Computed values

PbSnO3/Y0.5Bi0.5ScO3, pseudomorphic on NdScO3(001) was studied in a dielectric-dependent hybrid with spin–orbit coupling, where its VBM of PbSnO3 relative to Y0.5Bi0.5ScO3 equals -0.245 eV, its calculated Eg(PbSnO3) equals 3.064 eV and its calculated Eg(Y0.5Bi0.5ScO3) equals 4.202 eV.

Ni(001) on LiF(001) (rock salt structure) was studied in r2SCAN+rVV10 (remark: this method failed a lab check: a work of adhesion's change between two substrates), where its work of separation W_sep equals 0.42 J/m², its work of adhesion Wad (at most 2γ_metal) equals 0.42 J/m² and its contact angle equals 149 °.

Within r2SCAN+rVV10, the K2S(110)/MgSiN2(010) interface is found to have a work of separation W_sep of 0.63 J/m², a shortest interfacial contact distance of 2.46 angstrom and an interfacial dipole shift of -0.94 eV.

Within r2SCAN+rVV10, the WO3(010)–Re(0001) interface (remark: this method failed a lab check: a work of adhesion's change between two substrates) is found to have a work of separation W_sep of 1.24 J/m², a work of adhesion Wad (at most 2γ_metal) of 1.24 J/m² and a contact angle of 128 °.

ZrS2 on MoTe2 was studied in r2SCAN+rVV10 (remark: unreliable, as it has next to no gap), where its interlayer adhesion energy equals 15.79 meV Å⁻², its interlayer spacing equals 3.572 angstrom and its dipole-induced potential step at the interface equals 0.242 eV.

Within r2SCAN+rVV10, the HfH2(112)/Y2Ge2O7(001) interface is found to have a shortest interfacial contact distance of 1.98 angstrom.

I-42d CdGeAs2(110) on I-42d AgInSe2(110) was studied in r2SCAN+rVV10 with dielectric-dependent hybrid r2SCAN band edges (remark: not checked against measurements), where its VBM of CdGeAs2 relative to AgInSe2 equals 0.55 eV and its CBM of CdGeAs2 relative to AgInSe2 equals -0.04 eV.

the SrS2(100)/CaZn2As2(10-11) interface was studied in r2SCAN+rVV10, where its work of separation W_sep equals 0.66 J/m², its shortest interfacial contact distance equals 2.34 angstrom and its interfacial dipole shift equals -0.22 eV.

the CoSn2(101)/BaTe(100) interface was studied in r2SCAN+rVV10, where its shortest interfacial contact distance equals 3.34 angstrom and its interfacial dipole shift equals 0.76 eV.

the a-Zr0.9Ti0.1O2–4H-SiC interface was studied in dielectric-dependent PBE0 (remark: a learned potential made the glass), where its calculated insulator bandgap Eg equals 5.527 eV.

Within r2SCAN+rVV10, the LaMg(100)/tetragonal GeO2(100) interface is found to have a shortest interfacial contact distance of 2.03 angstrom and an interfacial dipole shift of -3.33 eV.

Within HSE06 with spin–orbit coupling, InGaAs (43.75% In)/In0.5625Al0.4375As0.875Sb0.125, pseudomorphic on InP(110) is found to have a CBM of In0.5625Al0.4375As0.875Sb0.125 relative to In0.4375Ga0.5625As of 0.454 eV, a VBM of In0.4375Ga0.5625As relative to In0.5625Al0.4375As0.875Sb0.125 of -0.006 eV, a calculated Eg(In0.4375Ga0.5625As) of 0.601 eV and a calculated Eg(In0.5625Al0.4375As0.875Sb0.125) of 1.049 eV.

Within r2SCAN+rVV10 with HSE06 band edges, the Sr2PdO3(001)/PbClF(001) heterointerface is found to have a VBM of Sr2PdO3 relative to PbClF of 3.47 eV.

PbZr0.75Ti0.25O3/SrZr0.25Hf0.75O3 on SrZr0.25Hf0.75O3(001) was studied in a dielectric-dependent hybrid with spin–orbit coupling (remark: this method failed a lab check: barrier for electrons), where its CBM of SrZr0.25Hf0.75O3 relative to PbZr0.75Ti0.25O3 equals 1.775 eV.

Within r²SCAN, the Sc5Si3/Si(001) contact, with interfacial Bi is found to have an interface energy of 0.93 J/m².

the AlGaAs2(100) [zincblende (110)]/Cu2SnS3(010) interface was studied in r2SCAN+rVV10, where its work of separation W_sep equals 1.79 J/m², its shortest interfacial contact distance equals 2.29 angstrom and its interfacial dipole shift equals -0.45 eV.

Within r2SCAN with HSE06 band edges, the a-Al2O3–crystalline Hf3AlN4 interface, with 4.5 interfacial O atoms per nm² (remark: a learned potential made the glass; doubtful) is found to have a p-SBH of 4.541 eV.

the AgAlSe2(101)/cubic GeTe(100) interface was studied in r2SCAN+rVV10, where its work of separation W_sep equals 0.42 J/m², its shortest interfacial contact distance equals 2.56 angstrom and its interfacial dipole shift equals 0.72 eV.

the a-HfO2–AlCd interface was studied in r²SCAN (remark: a learned potential made the glass), where its vacuum work function of the separated metal slab equals 4.126 eV and its unrelaxed work of separation equals 1.548 J/m².

Within r2SCAN+rVV10 with HSE06 band edges, NiSi2(110)/monolayer MoSi2N4 (remark: this method failed a lab check: a barrier's change between two contacts, against spectra) is found to have an n-SBH of 0.931 eV and a p-SBH of 1.446 eV.

Within r2SCAN+rVV10 with HSE06 band edges, the Cu2GeS3(010)/Ba3P4(100) heterointerface is found to have a VBM of Cu2GeS3 relative to Ba3P4 of -0.32 eV and a CBM of Cu2GeS3 relative to Ba3P4 of -0.16 eV.

Within r2SCAN with HSE06 band edges, the Mo2N/Ge(111) contact (remark: this method failed its lab check) is found to have an n-SBH of 0.63 eV and a p-SBH of 0.02 eV.

Within r²SCAN, the a-HfO2–largely disordered Al3Ti interface, with 4.5 interfacial O atoms per nm² (remark: a learned potential made the glass; this method failed its lab check) is found to have an effective gate work function φm,eff of 3.551 eV.

Within r²SCAN, V3Pt on ZnSe(110) is found to have an interface energy of 1.03 J/m².

Within r2SCAN+rVV10, the Bi2O2Se(103)/SrTiO3(110) interface is found to have a work of separation W_sep of 1.24 J/m², a shortest interfacial contact distance of 1.87 angstrom and an interfacial dipole shift of 0.01 eV.

the 1T'-MoTe2(001)/SiGe(110) interface was studied in r2SCAN+rVV10, where its shortest interfacial contact distance equals 2.65 angstrom and its interfacial dipole shift equals -0.15 eV.

the ScGe2(010)/AlSb(100) interface was studied in r2SCAN+rVV10, where its shortest interfacial contact distance equals 2.53 angstrom and its interfacial dipole shift equals -0.07 eV.

Within r2SCAN+rVV10, the WC-terminated W2C(110)–Ti(0001) interface is found to have an interfacial separation of 1.35 angstrom.

Within r2SCAN with HSE06 band edges, Nb3Sb on SiGe(001) (remark: this method failed its lab check) is found to have an n-SBH of 0.57 eV and a p-SBH of 0.46 eV.

Within dielectric-dependent PBE0, the a-Al0.5Si0.5O0.7N0.7–GaN interface (remark: a learned potential made the glass) is found to have a calculated insulator bandgap Eg of 5.856 eV.

the CaTiO3(001)–Cu(111) interface was studied in r2SCAN+rVV10 (remark: this method failed a lab check: a work of adhesion's change between two substrates), where its work of separation W_sep equals 0.94 J/m², its work of adhesion Wad (at most 2γ_metal) equals 0.94 J/m² and its contact angle equals 119 °.

Within r2SCAN+rVV10, the NiGe(001)/TbZn(100) interface is found to have a work of separation W_sep of 3.16 J/m², a shortest interfacial contact distance of 2.82 angstrom and a work function difference (NiGe minus TbZn) of 1.33 eV.